DFT results

At the transition-state theory on r²SCAN+rVV10 level, the reaction O-H* + MoOCl4 → O-MoOCl3* + HCl on methylated a-SiO<sub>2</sub> representing SiOCH, with surface densities of 2.8 nm⁻² for Si-CH<sub>3</sub> and 1.4 nm⁻² for OH (1.45 nm² cell, gas at 10 Pa) (remark: this method missed its lab check on sticking probabilities; one patch of a glass that a learned potential made; the slab may have a lower form) shows an Arrhenius parameter E<sub>a</sub> for the rate constant from the adsorbed state at 250 °C of 0.55 eV, a log10 of the prefactor of the reaction from the adsorbed state in s⁻¹ at 250 °C of 12.6, a log10 k<sub>fwd</sub> (k<sub>fwd</sub> in s⁻¹, adsorbed reactant) at 250 °C of 7.3, a base-10 logarithm of the reverse rate coefficient in s⁻¹ at 250 °C of 9.0 and a log10 γ (γ = reaction probability per collision) at 250 °C of -3.5. According to transition-state theory on HSE06-D3(BJ)//r²SCAN+rVV10, the reaction F* + aniline → NHPh* + HF on amorphous Al<sub>2</sub>O<sub>3</sub> surface with 7.2 F atoms per nm² (1.11 nm² cell, gas at 10 Pa) (remark: r2SCAN+rVV10 missed its lab check on sticking probabilities; includes a rearrangement of the surface; one patch of a glass that a learned potential made; the slab has a lower form) has an Arrhenius parameter E<sub>a</sub> for the rate constant from the adsorbed state at 250 °C of 2.15 eV and a log10 k<sub>fwd</sub> (k<sub>fwd</sub> in s⁻¹, adsorbed reactant) at 250 °C of -7.8. At the transition-state theory on rev-vdW-DF2//r²SCAN+rVV10 level, the reaction [C4H4S]* + Mo(CO)6 → [C4H4S]Mo(CO)5* + CO at a full inhibitor layer of thiophene (bound by thiophene → C4H4S*; 2.7 per nm²) on clean W(110) surface (1.48 nm² cell, gas at 10 Pa) (remark: not checked against measurements; from a constrained structure, not a true saddle; the top may be a constrained point on the way into the layer; with estimated vibrations) shows an Arrhenius parameter E<sub>a</sub> for the rate constant from the adsorbed state at 250 °C of 0.71 eV, a log10 k<sub>fwd</sub> (k<sub>fwd</sub> in s⁻¹, adsorbed reactant) at 250 °C of 3.5 and a log10 γ (γ = reaction probability per collision) at 250 °C of -9.3. At the transition-state theory on r²SCAN+rVV10 level, the reaction C5HF6O2* + H2O → Hhfac + OH* at a full inhibitor layer of hexafluoroacetylacetone (enol) (bound by Hhfac → C5HO2F6* + ½ H2; 2.5 per nm²) on clean Ru(0001) surface (1.57 nm² cell, gas at 10 Pa) (remark: this method missed its lab check on layers' densities and losses; includes a rearrangement of the surface) shows an Arrhenius parameter E<sub>a</sub> for the rate constant from the adsorbed state at 250 °C of 0.61 eV, a log10 of the prefactor of the reaction from the adsorbed state in s⁻¹ at 250 °C of 12.8 and a log10 k<sub>fwd</sub> (k<sub>fwd</sub> in s⁻¹, adsorbed reactant) at 250 °C of 7.0. According to transition-state theory on optB88-vdW//r²SCAN+rVV10, the reaction N-H* + HfCl4 → N-HfCl3* + HCl at a full inhibitor layer of 1,2,4-triazole (bound by triazole + NH2* → C2H2N3* + NH3; 3.4 per nm²) on amorphous Si<sub>3</sub>N<sub>4</sub>, surface groups: 4.3 NH<sub>2</sub>/nm² + 4.3 NH/nm² (1.16 nm² cell, gas at 10 Pa) (remark: not checked against measurements; its edge-sharing tetrahedra may be unusually reactive; one patch of a glass that a learned potential made; the slab has a lower form; with estimated vibrations) has an Arrhenius parameter E<sub>a</sub> for the rate constant from the adsorbed state at 250 °C of 1.93 eV, a log10 k<sub>fwd</sub> (k<sub>fwd</sub> in s⁻¹, adsorbed reactant) at 250 °C of -5.5, a base-10 logarithm of the reverse rate coefficient in s⁻¹ at 250 °C of 8.1, an E<sub>a</sub>,des of the gaseous product at 250 °C (Arrhenius) of 0.34 eV, a log10 k<sub>des</sub> (k<sub>des</sub> in s⁻¹) for the gaseous product at 250 °C of 12.5 and a log10 γ (γ = reaction probability per collision) at 250 °C of -8.8. According to transition-state theory on r²SCAN+rVV10, the reaction [C2H5O]* + Mo(PhEt)2 → [C2H5O]Mo(PhEt)* + PhEt (Mo(PhEt)2 = bis(ethylbenzene)molybdenum) at a full inhibitor layer of ethanol (bound by EtOH → C2H5O* + ½ H2; 6.7 per nm²), less one molecule per cell, on bare TiN(100) (1.78 nm² cell, gas at 10 Pa) (remark: not checked against measurements; an unconfirmed saddle; with estimated vibrations) has an Arrhenius parameter E<sub>a</sub> for the rate constant from the adsorbed state at 250 °C of 2.43 eV, a log10 of the prefactor of the reaction from the adsorbed state in s⁻¹ at 250 °C of 12.8, a log10 k<sub>fwd</sub> (k<sub>fwd</sub> in s⁻¹, adsorbed reactant) at 250 °C of -10.6, a base-10 logarithm of the reverse rate coefficient in s⁻¹ at 250 °C of 6.2 and a log10 γ (γ = reaction probability per collision) at 250 °C of -21.6. At the transition-state theory on HSE06-D3(BJ)//r²SCAN+rVV10 level, the reaction O-H* + WF6 → O-WF5* + HF on a-HfO<sub>2</sub> slab with 6.7 surface OH per nm² (1.19 nm² cell, gas at 10 Pa) (remark: r2SCAN+rVV10 missed its lab check on sticking probabilities; a higher saddle may lie on the way; a lower path may exist; includes a rearrangement of the surface; one patch of a glass that a learned potential made) shows an Arrhenius parameter E<sub>a</sub> for the rate constant from the adsorbed state at 250 °C of 0.96 eV and a log10 k<sub>fwd</sub> (k<sub>fwd</sub> in s⁻¹, adsorbed reactant) at 250 °C of 3.5. At the transition-state theory on r²SCAN+rVV10 level, the reaction PhNMe2 → C8H10N* + H* (by C-H scission; PhNMe2 = N,N-dimethylaniline) on bare Mo(110) (1.12 nm² cell, gas at 10 Pa) (remark: this method missed its lab check on sticking probabilities) shows an Arrhenius parameter E<sub>a</sub> for the rate constant from the adsorbed state at 250 °C of 0.71 eV, a log10 of the prefactor of the reaction from the adsorbed state in s⁻¹ at 250 °C of 13.4, a log10 k<sub>fwd</sub> (k<sub>fwd</sub> in s⁻¹, adsorbed reactant) at 250 °C of 6.6, a base-10 logarithm of the reverse rate coefficient in s⁻¹ at 250 °C of -1.8 and a log10 γ (γ = reaction probability per collision) at 250 °C of 0.0.